First-principles data

| Crystal | Space group | Case | Theory | Remark | Result |
|---|---|---|---|---|---|
| BaPt₂Cd₄ | No. 136 | DFT-r2SCAN optimised crystal structure | LAK + Boltzmann transport with a constant mean free path | the same calculation in r2SCAN missed its lab check | low-field ordinary Hall constant at 295 K for a field applied along the a direction (positive if hole-like) 0.955 ×10⁻¹⁰ m³/C; weak-field ordinary Hall constant at 295 K for a c-axis field (positive if hole-like) 0.244 ×10⁻¹⁰ m³/C; directional mean of the ordinary Hall coefficient for ωcτ ≪ 1 at 295 K (RH < 0 for electrons) 0.718 ×10⁻¹⁰ m³/C |
| amorphous-phase InGaZnO₄ | - | Ga atom (bonded to 4 O; 2.50 Å from the defect) at an O vacancy (charge +2; the missing O was bonded to 1 Ga and 2 Zn; nearest metals Zn at 2.2 Å, Ga at 2.5 Å, Zn at 2.8 Å, Ga at 3.1 Å and Ga at 3.5 Å) | LAK on r²SCAN geometries | such values missed their lab check; a learned potential made the glass | gallium-71 quadrupolar coupling C_Q 22.6 MHz |
| Σ5 (210)[001] symmetric tilt grain boundary in CsCl-type NiAl | - | - | r²SCAN | not checked against measurements | EGB 1.189 J/m2; excess volume per area, ΔV/A 0.34 Å |
| intermediate of the gas-phase oxidative addition Ru(dmbd)(CO)2 + HCl → RuH(dmbd)Cl(CO)2 | - | singlet, with both the old and the new bonds; dmbd: 2,3-dimethylbutadiene | PW6B95-D3(BJ)//ωB97X-D3(BJ) | not checked against measurements | ΔH_298 with respect to the isolated reactants -30.6 kJ mol⁻¹ |
| gas-phase reaction TiCpH(NMe2)2 → TiCp(NMe2) + HNMe2 | - | - | transition-state theory on PBE0-D3(BJ) | not checked against measurements; the saddle lies below the separated products; the products need a change of spin | log10 of the high-pressure-limit unimolecular rate constant k∞ in s⁻¹ at 200 °C -4.4; log10 of the high-pressure-limit unimolecular rate constant k∞ in s⁻¹ at 300 °C -1.3; log10 of the high-pressure-limit unimolecular rate constant k∞ in s⁻¹ at 400 °C 0.9 |
| clean (110) surface of tungsten in comparison with amorphous SiO₂ bearing 4.1 OH per square nanometer | - | initial uptake of bis(cyclopentadienyl)dimethylhafnium after the inhibitor butanal (100 Pa; a layer with a one-molecule gap in each cell wherever it stays), P_prec = 10 Pa | transition-state theory on optB88-vdW//r²SCAN+rVV10 (no better than guessing on published processes) | r2SCAN+rVV10 missed its lab check on sticking probabilities; first steps on ideal surfaces, not a film's selectivity; one patch of a glass that a learned potential made; the slab has a lower form; this approach missed its lab check on selectivity; uptake on W(110) is rough | log10 of the relative uptake rate on W(110) versus SiO₂ at 150 °C -1.2; log10 of the relative uptake rate on W(110) versus SiO₂ at 250 °C -2.8 |
| clean TiN (100) facet | - | WF6 adsorbed on a full inhibitor layer of acetic acid (bound by AcOH → C2H3O2* + ½ H2; 5.6 per nm²), A = 1.78 nm², P = 10 Pa | transition-state theory on r²SCAN+rVV10 | not checked against measurements; its electronic state is in doubt; the adsorbed precursor is ionized, so this holds only at about one per cell; with estimated vibrations | log10(equilibrium coverage) of the molecularly adsorbed species at 400 °C, as a fraction of sites and with reactions neglected -4.6 |
| gas-phase reaction [Mg(tBu)2]2 → 2 Mg(tBu)2 | - | - | ωB97M-V//PBE0-D3(BJ) | not checked against measurements | heat of dissociation at 298 K 115.9 kJ mol⁻¹; ΔG_rxn at 298 K and 1 bar 54 kJ mol⁻¹; ΔG_rxn at 500 K and 1 bar 12 kJ mol⁻¹; ΔG_rxn at 700 K and 1 bar -29 kJ mol⁻¹ |
| gas-phase reaction H2O + Si(CH3)(OSiH3)3 → CH4 + Si(OH)(OSiH3)3 | - | second reactant: a molecular model of a methyl; surface modeled: a low-k organosilicate | ωB97X-D3(BJ) | - | new H–C bond length in the first product 1.10 Å; BO_Mayer(H–C) of the new bond in product 1 1.00; d(Si–O) of the new bond in the second product 1.63 Å; Mayer's bond order for the new silicon-oxygen bond in the second-listed product 1.34; q_Hirshfeld(Si) at the reaction site in the second product 0.61 e |
| beta-Si₃N₄ | No. 176 | defect pair of a C-for-N substitution and a N vacancy defect, charge +1, spin 1/2, on the N site with 3 Si at a mean 1.74 Å and the N site with 3 Si at a mean 1.74 Å, about C1 symmetry, nucleus: Si with 4 N at 1.72 to 1.75 Å, 4.47 Å from the atom with the most spin | PBEsol on HSE06 geometries | this charge is never the stable one; the isotropic part lacks core polarization | isotropic hyperfine interaction with the ²⁹Si nucleus -6.61 MHz; silicon-29 dipolar hyperfine coupling constant (A∥ − A_iso)/2 -0.74 MHz |
| the reaction ZnF* → Zn* + F* on Ru(0001) | - | - | rev-vdW-DF2 | - | dTS(Zn-F), breaking bond 2.58 Å; transition-state imaginary-mode wavenumber with immobile slab atoms, sign dropped 50 cm^-1; transition-state net Bader charge of the adsorbate -0.36 e; ZPE difference between transition state and initial state -0.02 eV |
| formation of the neutral aqueous complex [CuBr(H₂O)₃] from [Cu(H₂O)₄]⁺ and Br⁻ with release of H₂O | - | - | r²SCAN-D4/SMD//B3LYP-D4 with 12 explicit outer waters | the same calculation in ωB97M-V/SMD missed its lab check; the method's mean absolute error on like measurements is 1.9 log units | base-10 logarithm of the binding constant K at 25 °C 4.7 |
| PdO + O⁻ channel of DEA to gaseous PdO₂ | - | - | B2GP-PLYP-D3(BJ)//ωB97X-D3(BJ) | not checked against measurements; a ground state's spin is unsure | thermodynamic threshold energy at 0 K 0.96 eV |
| gas-phase ligand exchange between SiHCl₃ and SiH(CH₃)₃ to form SiH₂Cl₂ and SiCl(CH₃)₃ | - | - | transition-state theory with Eckart tunneling on ωB97M-V//ωB97X-D3(BJ) | not checked against measurements | log10 of the high-pressure-limit rate constant (cm³ molecule⁻¹ s⁻¹) at 100 °C -36.6; log10 of the high-pressure-limit rate constant (cm³ molecule⁻¹ s⁻¹) at 200 °C -31.9; log10 of the high-pressure-limit rate constant (cm³ molecule⁻¹ s⁻¹) at 300 °C -28.9; log10 of the high-pressure-limit rate constant (cm³ molecule⁻¹ s⁻¹) at 400 °C -26.8 |
| amorphous SiO₂ with 4.1 OH per 100 Å² of surface | - | reaction O-H* + CCTBA → O-Co2(CO)6(C6H10·H)* (CCTBA = dicobalt hexacarbonyl tert-butylacetylene), supercell area of 1.45 nm² | r²SCAN+rVV10 | one patch of a glass that a learned potential made; the reference surface relaxed to a lower form; the slab has a lower form | H-C distance of the bond formed in the reaction, in the product geometry 1.08 Å; Co-O distance of the bond formed in the reaction, in the product geometry 2.03 Å |
| Ge(110):Cl | - | reaction GeH4(g) + Cl* → GeH3* + HCl(g) (exchange with a surface group; the two bonds swap partners) at a surface Ge atom, surface supercell of 1.36 nm² | RPBE//r²SCAN+rVV10 | not checked against measurements; a state may be no true minimum; includes the strain of a crowded layer | reverse activation barrier measured from the adsorbed final state 0.11 eV |
| single gas-phase pair of neutral Br and Zr atoms | - | lowest state identified, spin-unrestricted SCF | scalar-relativistic LDA | unlike r2SCAN's | number of unpaired electrons (nα − nβ) at r = 0.45 Å 1; number of unpaired electrons (nα − nβ) at r = 1.4 Å 1 |
| Mo(110) (clean surface) | - | Ru atom (in C8H10O2Ru; bonded to 6 C, and to 2 Mo of the surface) of reacted tricarbonyl(2,3-dimethylbutadiene)ruthenium (split into C8H10O2Ru (on Mo) and CO (on Mo)), adsorbed at a surface density of 0.89 × 10¹⁴ per cm² | RPBE ΔSCF on r²SCAN+rVV10 geometries | its lab check passed, but had no case like this; its calibration, in a metal, may not carry over; other products may be lower; less sure for a transition metal in a compound | Fermi-referenced Ru 3d5/2 XPS binding energy calibrated to a single measured peak 280.37 eV |
| Ta₂AlC | No. 194 | - | PBEsol on rescaled r²SCAN geometries | - | E_f -0.58 eV per atom |
| rutile TiO₂ codoped with 1 Mg_Ti and 2 Ta_Ti per 16 f.u. | - | most stable arrangement identified, unstressed, Cm (No. 8), ideal rutile frame with a ≤ b, mechanically clamped monodomain at 0 K | GGA-PBEsol | the same calculation in r2SCAN+rVV10 missed its lab check; the rutile cell can't hold a distortion that may lower it; functionals disagree on how polar it is; seems to include a switch that may be irreversible; the cell is polar, so this may be a frozen ferroelectric's response; undoped rutile TiO2 comes out much too soft | ΔD/(ε0 ΔE) along c between E = ±1 MV/cm 319; induced polarization at 1 MV/cm in the stiffer direction along the c axis 14.24 μC/cm2; energy-storage density W at E = 1 MV/cm (E ∥ c, stiffer polarity) 6.31 J/cm³; induced dipole moment per unit volume at 1 MV/cm along +c or −c, whichever is dielectrically softer 41.99 μC/cm2; energy storage density at 1 MV/cm in the softer direction along the c axis 11.82 J/cm³ |
| gas-phase ligand exchange between GaF₃ and BH₃ to form GaHF₂ and BH₂F | - | - | PW6B95-D3(BJ)//ωB97X-D3(BJ) | not checked against measurements | ΔH_rxn at 298 K -101.7 kJ mol⁻¹ |
| unmodified copper (111) | - | ordered monolayer of the thiol C11H24OS (R-SH → RS* + ½ H2, R = 11-hydroxyundecyl), 3.64 molecules/nm², 1 per cell | optB88-vdW on rev-vdW-DF2 geometries | this kind of calculation missed its lab check; without the metal adatoms that real thiolates bind; such changes were mostly too negative; noisy by about 0.05 eV | work function change upon coating -1.16 eV |
| the gas-phase reaction TaF5(NH3) → TaF5 + NH3 | - | - | PBE0-D3(BJ) | not checked against measurements | BDE_298 123.2 kJ mol⁻¹; reaction entropy at 298 K and 1 bar 140 J/(mol K) |
| RuH + H⁻ channel of DEA to gaseous RuH₂ | - | - | PBE0-D3(BJ)//ωB97X-D3(BJ) | not checked against measurements | thermodynamic threshold energy at 0 K 1.92 eV |
| N₂O adsorbed on OH-terminated amorphous Al₂O₃ (7.2 OH nm⁻²) | - | non-dissociative adsorption, θ = 0.90 nm⁻² | r²SCAN+rVV10 | one small patch, and a learned potential made the glass; the surface is metastable, as it has a lower form | surface distortion energy 0.02 eV; ΔE_def of the adsorbate 0.00 eV; interaction energy of the strained adsorbate and surface in the distortion/interaction analysis -0.51 eV; adsorption energy contribution from nonlocal vdW correlation -0.20 eV; ΔZPE_ads 0.03 eV; maximum harmonic frequency of the adsorbate 2362 cm^-1 |
| gaseous Zr(iPr)(OMe)3 | - | name: isopropyltrimethoxozirconium | PBE0-D3(BJ)//ωB97X-D3(BJ) | not checked against measurements; the ion is at best metastable | adiabatic electron affinity (AEA) -0.38 eV; first VDE of the corresponding monoanion 0.69 eV |
| Pd adatom on a free-standing InSe monolayer containing a single top-layer Se vacancy | - | - | RPBE on r²SCAN+rVV10 geometries | not checked against measurements; a trap on the path costs more to leave; from below, a trap on the path costs more to leave | penetration barrier from above, relative to the landing site 1.54 eV; out-of-plane diffusion barrier across the sheet from the bottom side, from the landing site 0.22 eV |
| free-standing (011) slab of polar orthorhombic (Pca21) Hf₀.₅Zr₀.₅O₂ with 8 cation layers | - | polar axis c, Hf and Zr in alternate planes, at +3% biaxial strain, with 1 × (OH⁻ added on the positive face and H⁺ added on the negative face) per 40 Å² cell | r²SCAN+rVV10 | not checked against measurements | mean metal–ligand bond distance ⟨d⟩ in metal layer 1 numbered from the positive polar face 2.093 Å; mean metal–ligand bond distance ⟨d⟩ in metal layer 2 numbered from the positive polar face 2.157 Å; mean metal–ligand bond distance ⟨d⟩ in metal layer 3 numbered from the positive polar face 2.158 Å; mean metal–ligand bond distance ⟨d⟩ in metal layer 4 numbered from the positive polar face 2.148 Å; mean metal–ligand bond distance ⟨d⟩ in metal layer 5 numbered from the positive polar face 2.145 Å; mean metal–ligand bond distance ⟨d⟩ in metal layer 6 numbered from the positive polar face 2.142 Å |
| Br-adsorbed Ag(100) (θ = 0.8 Br/nm², initially adsorbate-free surface) | - | cell area 1.33 nm² | r²SCAN+rVV10 | from a provisional projection | mean ICOHP per Br-Ag bond, added Br with 4 Ag neighbors -0.65 eV; mean Br-Ag bond order (ICOBI) for added Br bonded to 4 Ag 0.11 |
| gas-phase dissociative ionization e⁻ + WMe → W + CH3⁺ + 2 e⁻ | - | - | B2GP-PLYP-D3(BJ)//ωB97X-D3(BJ) | not checked against measurements; a ground state's spin is unsure | thermodynamic threshold energy at 0 K 12.52 eV |
| aqueous cleavage of the Si-H bond of Si(SiH3)3-H (a cluster model of silicon) by water (helped by ethylenediamine) | - | with 3 extra explicit water molecules and 1 M etchant, via an associative route | LC-ωPBE-D3(BJ)/SMD//B3LYP-D4 | this method missed its lab check | relative Gibbs energy of the pre-reactive complex (25 °C, separated reactants as zero) 21.4 kJ mol⁻¹; first transition-state free energy referenced to the reactants at infinite separation (silicon–oxygen bond formation, 25 °C) 73.2 kJ mol⁻¹; ΔG(separated reactants → intermediate adduct) at 25 °C 64.4 kJ mol⁻¹; Gibbs free energy ΔG at 25 °C of the second transition state, in which the Si–H bond breaks and hydrogen is transferred, referenced to infinitely separated reactants 88.8 kJ mol⁻¹; ΔGPC relative to isolated reactants (T = 25 °C) -20.9 kJ mol⁻¹ |
| Hf₀.₅Zr₀.₅O₂ (polar orthorhombic Pca2₁) doped with La on 18.8% of the cation sublattice and charge-balanced by vacancies on 4.69% of O sites | - | fully relaxed, one Hf₁₃Zr₁₃La₆O₆₁ special quasirandom structure (SQS), single-domain, x_1 along the long axis and x_3 along P, with P referenced to fluorite | HSE | not checked against measurements; the polar phase is strongly distorted | piezoelectric modulus e31 -0.93 C/m2; piezoelectric modulus e32 -0.66 C/m2; piezoelectric modulus e15 -0.24 C/m2; piezoelectric modulus e24 0.54 C/m2 |